Simulation summary

* water-solvated [B(OH)₃] complex, trigonal planar, singlet: ωB97M-V/SMD//B3LYP-D4 with no outer waters IAO net charge q(B) 1.02 e, average intrinsic atomic orbital (IAO) charge per OH ligand -0.34 e, IAO charge on the most positive H 0.425 e
* gas-phase reaction Al(CH3)I2 → AlI + CH3I: CCSD(T)//PBE0-D3(BJ) (remark: not checked against measurements) ΔrH(298 K) 257.6 kJ/mol
* EtCOOH adsorbed on amorphous Si2N2O with 1.7 NH2, 3.4 OH and 3.4 NH per nm², coverage 0.85 × 10¹⁴ cm⁻², molecular state: r2SCAN+rVV10 (remark: one small patch, and a learned potential made the glass; the surface is metastable, as it has a lower form) substrate deformation energy E_def,sub 0.22 eV, E_def(adsorbate) 0.09 eV, interaction term of the adsorption energy, with adsorbate and surface in their deformed geometries -1.30 eV, nonlocal vdW term of the adsorption energy -0.31 eV
* Sn(NMe2)4 adsorbed on hydroxylated hexagonal La2O3(0001), with 10.0 OH per nm², coverage 0.83 per nm², intact: r2SCAN+rVV10 (remark: one of several forms of this termination; the surface is metastable, as it has a lower form; a bond of the surface opens) closest bonding distance of adsorbate N to surface La 2.82 Å, closest bonding distance of adsorbate Sn to surface O 2.22 Å, shortest hydrogen bond donated by surface O-H groups, H···N distance 1.91 Å, largest change in Sn–N bond distance upon adsorption 0.159 Å, largest change in C–N bond distance upon adsorption -0.019 Å, largest change in C–H bond distance upon adsorption 0.012 Å
* hydroxylated monoclinic ZrO2(-111), with 4.5 bridging OH per nm², reaction O-[C3H9Si]* + Hf(NMe2)4 → O-Hf(NMe2)3* + [C3H9Si]NMe2 (Hf(NMe2)4 = tetrakis(dimethylamido)hafnium) at a full inhibitor layer of (dimethylamino)trimethylsilane (bound by SiMe3(NMe2) + H* → SiC3H9* + C2H7N; 3.0 per nm²), 1.33 nm² cell, gas at 10 Pa: transition-state theory on ωB97M-V//r2SCAN+rVV10 (remark: not checked against measurements; from a constrained structure, not a true saddle; the final products' energy is unknown; with estimated vibrations) log10 of net reaction events per site per second at 150 °C, disregarding competing reactions -48.5, log10 of net reaction events per site per second at 250 °C, disregarding competing reactions -40.8, log10 of net reaction events per site per second at 350 °C, disregarding competing reactions -35.5
* binding of the C₆H₄N₃⁻ anion to [Cd(H₂O)₇]²⁺ yielding [Cd(C₆H₄N₃)(H₂O)₅]⁺ + 2 H₂O in water, ligand, in any protonation state: benzotriazole: PBE0-D3(BJ)/SMD//B3LYP-D4 with no outer waters (remark: the same calculation in ωB97M-V/SMD missed its lab check; the method's mean absolute error on like measurements is 8.8 log units) log10 of the stability constant at 25 °C 10.0
* MgO, vacancy-H pair (V_Mg–Hᵢ), charge 0, spin 1/2, about C4v symmetry, nucleus: O with 5 Mg at 2.02 to 2.06 Å, 3.05 Å from the atom with the most spin, mean of 4 alike: DD-PBE0 on HSE06 geometries (remark: HSE06, which gave the structure, may spread the hole too far) isotropic ¹⁷O HFCC -2.79 MHz, ¹⁷O dipolar hyperfine coupling T (A∥ = a_iso + 2T) -3.62 MHz, oxygen-17 quadrupole coupling constant (QCC) 0.82 MHz, integrated spin magnetization in the atom's Voronoi volume 0.019 electrons
* (2,4-dimethylpentadienyl)(ethylcyclopentadienyl)ruthenium adsorbed on β-Si3N4(0001) with 6.0 NH2 and 6.0 NH per nm², coverage 0.67 × 10¹⁴ cm⁻², molecular state: r2SCAN+rVV10 substrate deformation energy E_def,sub 0.01 eV, E_def(adsorbate) 0.03 eV, interaction term of the adsorption energy, with adsorbate and surface in their deformed geometries -0.76 eV, nonlocal vdW term of the adsorption energy -0.50 eV
* zinc-blende SiC, Zn replacing C (Zn_C), charge state +1, 3 unpaired electrons, free-carrier scattering neglected, defect concentration 1 × 10²⁰ cm⁻³: r2SCAN + T-matrix and Boltzmann transport (remark: this method missed its lab check on dopants that give free carriers; the defect's scattering is probably a little low; leaves out scattering by the defect's spin or reorientation) ⟨τph-def⁻¹⟩ at 2 THz (IFC perturbation only) 0.17 ns⁻¹, ⟨τph-def⁻¹⟩ at 3 THz (IFC perturbation only) 0.98 ns⁻¹, ⟨τph-def⁻¹⟩ at 4 THz (IFC perturbation only) 4.2 ns⁻¹, ⟨τph-def⁻¹⟩ at 6 THz (IFC perturbation only) 150 ns⁻¹, ⟨τph-def⁻¹⟩ at 8 THz (IFC perturbation only) 140 ns⁻¹, ⟨τph-def⁻¹⟩ at 12 THz (IFC perturbation only) 100 ns⁻¹
* bare molybdenum(110), reaction [C5H7O2]* + Mo(NtBu)2(NMe2)2 → NMe2* + [C5H7O2]Mo(NtBu)2(NMe2)* (Mo(NtBu)2(NMe2)2 = bis(tert-butylimido)bis(dimethylamido)molybdenum) at a full inhibitor layer of acetylacetone (enol) (bound by Hacac → C5H7O2* + ½ H2; 3.3 per nm²), lateral cell area 1.54 nm², under 10 Pa of gas: transition-state theory on optB88-vdW//r2SCAN+rVV10 (remark: not checked against measurements; from a constrained structure, not a true saddle; the final products' energy is unknown; with estimated vibrations) log10 of net reaction events per site per second at 150 °C, disregarding competing reactions -49.2, log10 of net reaction events per site per second at 250 °C, disregarding competing reactions -41.0, log10 of net reaction events per site per second at 350 °C, disregarding competing reactions -35.5
* clean Mo(110) vs. amorphous SiO₂ with 4.1 OH/nm², initial uptake of tetrakis(dimethylamido)molybdenum after the inhibitor (dimethylamino)trimethylsilane (100 Pa; a layer with a one-molecule gap in each cell wherever it stays), precursor partial pressure 10 Pa: transition-state theory on rev-vdW-DF2//r2SCAN+rVV10 (no better than guessing on published processes) (remark: this method missed its lab check on sticking probabilities; first steps on ideal surfaces, not a film's selectivity; one patch of a glass that a learned potential made; the slab has a lower form; this approach missed its lab check on selectivity; uptake on Mo(110) may be too high; uptake on SiO2 is rough) orders of magnitude by which uptake on Mo(110) is faster than on SiO₂ at 150 °C 15.7, orders of magnitude by which uptake on Mo(110) is faster than on SiO₂ at 250 °C 14.4
* amorphous Al2O3 with 7.2 OH per nm², reaction O-H* + Ru(EtCp)(NC4H4) → O-Ru(NC4H4)* + EtCpH (Ru(EtCp)(NC4H4) = (ethylcyclopentadienyl)(pyrrolyl)ruthenium), 1.11 nm² cell: r2SCAN+rVV10 (remark: one patch of a glass that a learned potential made; the slab has a lower form) Bader partial charge on the reacting O atom in the transition-state structure -1.66 e, Bader partial charge on the reacting H atom in the transition-state structure 0.17 e, Bader partial charge on the reacting Ru atom in the transition-state structure 0.84 e
* hydroxylated monoclinic HfO₂(001) with 7.6 bridging OH/nm², reaction O-Hf(C5H5)(NMe2)2* + H2O → O-Hf(C5H5)(NMe2)(OH)* + HNMe2 (co-reactant's ligand exchange; following O-H* + HfCp(NMe2)3 → O-Hf(C5H5)(NMe2)2* + HNMe2; the grafted Hf is bonded to two O and one OH of the surface), surface cell area 1.06 nm²: r2SCAN+rVV10 (remark: not checked against measurements) adsorption energy before reaction, E(adsorbed) − E(separated) -0.98 eV, net reaction energy including product desorption, from separated reactants to separated products -0.48 eV, reaction energy at the most stable site found, from separated reactants to separated products -1.33 eV, energy of reaction from isolated reactants to adsorbed products, before any product desorbs -1.34 eV, desorption energy of the volatile product 0.86 eV
* gallium zinc oxide (amorphous, 5 Ga per 1 Zn), Ga atom (bonded to 4 O; 3.96 Å from the defect) at interstitial H (charge +1; as a hydroxyl; nearest metals Ga at 2.5 Å, Zn at 2.6 Å, Ga at 2.8 Å, Ga at 3.4 Å and Zn at 3.5 Å): HSE06 on r2SCAN geometries (remark: such values missed their lab check; a learned potential made the glass; includes a lasting rearrangement of the glass) ⁷¹Ga quadrupolar coupling constant C_Q 21.1 MHz
* α-cristobalite SiO₂ (101) with silanol number αOH = 4.9 nm⁻² (single silanols), Si atom (in C2H8NSi; bonded to 2 H and N, and to O of the surface) of the adsorbed product of the step O-SiH2(NEt2)* → O-SiH2(NHEt)* + CH2=CH2 (earlier: SiH2(NEt2)2 binds at O-H and loses NEt2 as HNEt2), 0.61 nm⁻² coverage: PBEsol ΔSCF on r2SCAN+rVV10 geometries (remark: its lab check passed, but had no case like this; the product may have lower forms) Si 2p3/2 BE (vs. E_vac of the adsorbate-free surface, one-point calibration to experiment) 107.38 eV, silicon 2p3/2 core-electron binding energy shift (ΔCEBE) from the same level in the substrate -1.02 eV
* Al/Al(1 ML)/Cu(111) with the overlayer pseudomorphic, single adatom: RPBE (remark: the same calculation in r2SCAN+rVV10 missed its lab check on metal adatoms; the adatom is metastable, as it's lower once it enters or rearranges the surface; the adatom is partly embedded, or the surface buckles under it; the added element's arrangement is assumed) ΔE_ads from the free atom (negative = exothermic) -2.422 eV
* gas-phase reaction Hf(CH3)2Cp2 + B(OH)(OSiH3)2 → Hf(OB(OSiH3)2)(CH3)2Cp + CpH, second reactant: a molecular model of boron's hydroxyl; surface modeled: silica: transition-state theory with Eckart tunneling on r2SCAN-D4//ωB97X-D3(BJ) (remark: not checked against measurements; part of the path wasn't followed, so the barrier may be higher) log10 rate constant (cm3 molecule-1 s-1, 100 °C, high-P limit) -24.9, log10 rate constant (cm3 molecule-1 s-1, 200 °C, high-P limit) -23.2, log10 rate constant (cm3 molecule-1 s-1, 300 °C, high-P limit) -22.0, log10 rate constant (cm3 molecule-1 s-1, 400 °C, high-P limit) -21.1
* reaction ScCpCl* → ScCl* + (Cp)* on Sc/Si-terminated ScSi(010) (axes c < a < b): rev-vdW-DF2 (remark: this method missed its lab check; the program warned about an electronic state; a much lower path may exist) intrinsic activation energy of the surface step, from the adsorbed reactant 1.55 eV
* gas-phase dissociative ionization e⁻ + SiF3(OiPr) → SiF2(OiPr)⁺ + F + 2 e⁻: CCSD(T)//ωB97X-D3(BJ) (remark: not checked against measurements) thermochemical threshold at 0 K 14.66 eV
* amorphous InGaZnO₄ with a low mass density of 4.75 g cm⁻³, Zn atom (bonded to 4 O; 2.93 Å from the defect) at interstitial H (charge -1; as a hydroxyl; nearest metals Ga at 2.3 Å, Zn at 2.4 Å, In at 2.6 Å, Zn at 2.9 Å and In at 3.0 Å): r2SCAN (remark: not checked against measurements; a learned potential made the glass; metals trap two of the electrons, and in HSE06 such forms are almost never as stable as charge +1; without the cell's charged background, about 0.2 eV higher per unit of positive charge; with the core hole its sign may differ) Zn 1s binding energy shift without final-state effects, relative to the Zn average in the defect-free film -0.48 eV, initial-state Zn 1s core-level shift (CLS) from the same atom's binding energy in the pristine structure -0.20 eV
* HfZrO₄ in Pc, C replacing O (C_O), polar orthorhombic phase, Hf and Zr in alternate (001) planes, charge -1, spin 1/2, on the O site with 2 Hf and 2 Zr at a mean 2.19 Å, about C1 symmetry, nucleus: O with 2 Zr at 2.02 to 2.16 Å and 1 Hf at 2.15 Å, 2.84 Å from the atom with the most spin: DD-PBE0 on HSE06 geometries (remark: this charge is never the stable one) isotropic ¹⁷O HFCC -6.28 MHz, ¹⁷O dipolar hyperfine coupling T (A∥ = a_iso + 2T) -2.64 MHz, oxygen-17 quadrupole coupling constant (QCC) 1.49 MHz, integrated spin magnetization in the atom's Voronoi volume 0.015 electrons
* polar orthorhombic (Pca21) ZrO2 with Ge on 6.25% of the cation sites, clamped to the polar phase's (111) plane at +2% biaxial strain, in its own lowest orientation, one quasi-random Zr30Ge2O64 cell: HSE06 on r2SCAN+rVV10 geometries (remark: not checked against measurements; the best-oriented polar phase is strongly distorted) theoretical band-gap energy (counting any defect levels) 5.49 eV
* Ruddlesden-Popper Sr3Ti2O7, (001) film at +3% biaxial strain, space group Cmc21, the ideal Ruddlesden-Popper cell's axes a ≤ b: r2SCAN+rVV10 (remark: not checked against measurements; the cell is polar, so this may be a frozen ferroelectric's response) ionic polarisation (point-charge model, formal valences) 19.8 μC cm⁻²
* gaseous Ru(MeCp)(SiH3): ωB97X-D3(BJ) dipole moment 1.65 D